First-principles data

We ran PBEsol on the point defect Ag_Ni (site 1 of 4) in tetragonal NbNi9Si2 (P4/mmm) (sublattice concentration 1/36) and found that its density of states within about 0.4 eV of the Fermi level is 0.589 states/eV per atom.
We ran HISS on FeTi2Si2 (C2/m) (remark: doubtful: the average over energy may be far from the value at the Fermi level itself, and can even change the other way) and found that its density of states within about 0.4 eV of the Fermi level is 0.294 states/eV per atom.